Calculated properties

YTh3 (space group Pm-3m), (111) facet, thickness t = 8.6 Å; GGA-PBEsol; density of states within about 0.2 eV of the Fermi energy 1.617 states/eV per atom
InPS4 (space group I-4), substitutional Si on the In site, 1 of 5 replaced; GGA-PBEsol; unit-cell edge length a 5.630 angstrom; cell parameter along the c axis 8.811 angstrom; ⟨d_NN⟩ (dopant site, 4-fold coordination) 2.155 angstrom; atomic volume change ΔΩ/Ω_0 -2.322 %
theta-aluminum oxide, (100) facet, thickness t = 5.8 Å; HSE06@PBE; EA 2.39 eV; vs expt.: Al2O3 (phase not stated): electron affinity = 1.92 eV
ordered Hg0.4Zn0.6S (space group P1), neutral antisite Hg on the S sublattice (site 2 of 5), 30-atom supercell, referenced to the pure elements; r2SCAN+SOC (remark: doubtful: it includes the strain energy of another functional's geometry); E_f 4.40 eV
K4AgAuAs2 (space group C2/m); PET-OMAD-S+D3(BJ) (machine-learned potential); heat of formation -0.43 eV/atom
AgCrTe2 (space group R3m), (11-20) facet, thickness t = 6.2 Å; GGA-PBE; vacuum work function 4.86 eV
GeBiSbTe4, neutral Te-site vacancy (next to 3 Bi) in a sheet, 28-atom supercell; HSE06@PBE; calculated widest gap in the density of states around E_F 0.649 eV; calculated occupied-unoccupied gap 0.649 eV
RuRhO4 (space group P21/c), (001) facet, thickness t = 10.3 Å; GGA-PBE; surface energy γ 1.28 J/m²
Sc2CSe (space group P3m1), (11-20) facet, thickness t = 3.8 Å; GGA-PBE; surface energy γ 0.23 J/m²
monoclinic indium monoselenide (space group C2/m), isolated sheet, layer number N = 1; PBE+D3(BJ); mean nearest-neighbour (NN) spacing 2.672 angstrom; thickness excluding van der Waals radii 3.425 angstrom; unit-cell edge length a 4.049 angstrom; b-axis length 11.13 angstrom
Te, (0001) film, about 14 Å thick; HSEsol; calculated VBM–CBM gap 0.00 eV
Hf5ZrN6 (space group C2/m), (100) surface, 20.3 Å film; MACE-MPA-0 (machine-learned potential); surface energy γ 1.41 J/m²
ordered Sn0.75Ge0.25O2 (space group Immm), substitutional Sb on the Sn site (site 2 of 2), 1 of 6 replaced; r2SCAN+rVV10; calculated widest gap in the density of states around E_F 0.951 eV; calculated occupied-unoccupied gap 0.000 eV
MgO (space group Fm-3m), Au substituting for Mg, 3.7% Au; GGA-PBEsol; unit-cell edge length a 4.238 angstrom; ⟨d_NN⟩ (dopant site, 6-fold coordination) 2.262 angstrom; atomic volume change ΔΩ/Ω_0 1.989 %
Ag3Zn2 (space group R-3m), substitutional Hg on the Zn site, 1 of 14 replaced; GGA-PBE; unit-cell edge length a 2.919 angstrom; cell parameter along the c axis 34.64 angstrom; ⟨d_NN⟩ (dopant site, 12-fold coordination) 2.931 angstrom; atomic volume change ΔΩ/Ω_0 1.401 %
PdTeSe (space group P213); MACE-MPA-0 (machine-learned potential); heat of formation -0.32 eV/atom
MgIn2HfO6 (space group P-3m1), (11-20) surface, 7.0 Å film; r²SCAN; mean nearest-neighbour (NN) spacing 2.032 angstrom; slab thickness between the outermost nuclei 5.581 angstrom; min. internuclear distance 1.961 angstrom
ordered MgTe0.25Se0.75 (space group R3m), neutral Se-site vacancy (site 1 of 3), biaxial ε_∥ = -3%, (0001) plane in the ordered lattice's basis, cell size 32 atoms, μ_i at pure-element values; r²SCAN (remark: doubtful: it includes the strain energy of another functional's geometry); E_f 4.70 eV
Ti2P (space group P-62m); GGA-PBE; unit-cell edge length a 6.621 angstrom; cell parameter along the c axis 3.507 angstrom; vs expt.: a = 6.715, c = 3.462 Å (Fe2P type)
Li4ZrTiSi2O10 (space group P4mm); MACE-MPA-0 (machine-learned potential); heat of formation -2.88 eV/atom
AuSn2 (space group Fm-3m), (111) facet, thickness t = 15.3 Å; LDA; mean nearest-neighbour (NN) spacing 2.844 angstrom; slab thickness between the outermost nuclei 13.22 angstrom; min. internuclear distance 2.821 angstrom
InGa3TeSe3 (space group P1), substitutional Ge on the Ga site (site 5 of 6), 1 of 12 replaced; HSE (remark: doubtful: the step to a band edge, which was taken from another method's bands, may not hold here); calculated occupied-unoccupied gap 0.000 eV
TiPtSi2 (space group Pmn21), (100) surface, 6.0 Å film; LDA (remark: doubtful: it includes the strain energy of another functional's geometry); surface energy γ 1.48 J/m²
CdZnF4 (space group Cmmm), (010) surface, 14.0 Å film; r²SCAN (remark: doubtful: it includes the strain energy of another functional's geometry); surface energy γ 0.50 J/m²
Zn2Cd2Se2STe (space group Pmm2); GLLB-SC; calculated VBM–CBM gap 1.35 eV
LaZn3Pb2 (space group P6/mmm); r²SCAN; unit-cell edge length a 5.946 angstrom; cell parameter along the c axis 4.707 angstrom; mass per unit volume 8.634 g/cm3; mean nearest-neighbour (NN) spacing 3.000 angstrom; mean interatomic distance between lead and its 6 nearest neighbouring atoms 2.913 angstrom
FePt2Ni (space group Pmmm), (110) facet, thickness t = 4.3 Å; EAM (force field) (remark: doubtful); surface energy γ 2.39 J/m²
Bi2Te3-type indium(III) telluride, isolated sheet, 2-layer slab; PBE+D3(BJ); energy of cleavage 0.53 J/m²
TiIrSi2 (space group P21/m), (001) surface, 18.1 Å film; PET-OMat-S (machine-learned potential); surface energy γ 1.83 J/m²
BaNaCuO2 (space group C2/c); MACE-MPA-0 (machine-learned potential); cell volume per atom 17.9 Å³/atom
AgSO3F (space group C2/m); HSE06@PBE; calculated VBM–CBM gap 4.62 eV
Ga2AlAs3 (space group Cc); PBEsol+D3; harmonic mean of the directional hole effective masses 0.164 m₀